LiZnIn (C2/m, No. 12) was studied in PET-OMAD-S (machine-learned potential), where its Hill shear modulus equals 18.78 GPa, its E$_{Hill}$ equals 49.73 GPa, its isotropic Poisson ratio (VRH) equals 0.324, its polycrystalline longitudinal sound velocity equals 3.548 km/s, its shear sound speed (polycrystalline) equals 1.812 km/s and its Θ$_D$ (elastic) equals 230.2 K.

Within MS-PBEl, Fe$_2$InGa$_3$Se$_8$ (C2, No. 5) (ferromagnetic configuration) (remark: doubtful: it includes the strain energy of another functional's geometry) is found to have a formation energy per atom of -0.44 eV/atom.

Within GFN1-xTB (tight binding), AlB$_4$N$_5$ (I$\bar{4}$, No. 82) (+3% strain along the [001] axis, no transverse cell relaxation) is found to have an orientationally averaged effective hole mass (harmonic average) of 0.906 m₀, a strain energy E$_s$ of 10.01 meV/atom and a uniaxial stress σ (positive in tension) of 15.23 GPa.

Within PBEsol, UCu2 (Cmcm) is found to have a density of states within about 0.2 eV of the Fermi energy of 1.694 states/eV per atom and a spin polarisation in the vicinity of the Fermi level of 45.20 %.

BaBiSe$_2$F (P4/nmm, No. 129) was studied in GW (G₀W₀@r2SCAN), where its calculated VBM–CBM gap equals 1.13 eV.

Within HSE06+D3, InSe (C2/m, No. 12) (+2% strain applied along the [100] axis) is found to have a longest Se bond length in the first coordination shell of 2.680 Å and an average transverse strain of -1.857 %.

α-YSF was studied in r2SCAN, where its optical absorption threshold at 10 per micron equals 4.095 eV, its reflectance R at λ = 589 nm equals 18.81 %, its 589 nm refractive index equals 2.531, its extinction coefficient k at 589 nm equals 0.030, its 193 nm refractive index equals 2.712 and its extinction coefficient k at 193 nm equals 2.294.

Ru5Ni2Si2Ge2 (P3m1) was studied in r2SCAN, where its density of states within about 0.4 eV of the Fermi energy equals 0.723 states/eV per atom.

Within PET-OMAD-S (machine-learned potential), V$_4$Al$_3$ (I4/mmm, No. 139) is found to have a minimum optical phonon frequency ω$_{min}$ at the Γ point (imaginary modes negative) of 134.1 cm-1.

Mg6S5Se (C2/m) was studied in HSE06, where its Θ$_D$ (elastic) equals 538.1 K.

Within HSEsol, TiV4Cr (F-43m) is found to have a calculated VBM–CBM gap of 0.00 eV.

AsCl3 (R-3) was studied in rev-vdW-DF2 (remark: without LO-TO splitting), where its maximum zone-center phonon frequency (no LO-TO splitting) equals 366 cm-1.

HfSn$_4$S$_8$Se$_2$ (C2/m, No. 12) (-1.5% (001) biaxial strain) was studied in HSE06+D3(BJ), where its calculated VBM–CBM gap equals 1.09 eV.

Within SevenNet-l3i5 (machine-learned potential), LiUO$_3$ (R$\bar{3}$c, No. 167) is found to have a minimum optical phonon frequency ω$_{min}$ at the Γ point (imaginary modes negative) of -113.5 cm-1.

Within rSCAN, MgCdZn2O4 (Cmmm) (remark: doubtful) is found to have an orientationally averaged effective hole mass (harmonic average) of 0.836 m₀.

Co$_4$Pt$_5$In (P4/mmm, No. 123) was studied in LDA, where its density of states within about 0.2 eV of the Fermi energy equals 1.115 states/eV per atom, its spin polarisation in the vicinity of the Fermi level equals -57.12 %, its Hill shear modulus equals 94.34 GPa, its E$_{Hill}$ equals 251.2 GPa, its stiffness matrix element C11 equals 434.4 GPa and its stiffness matrix element C12 equals 126.1 GPa.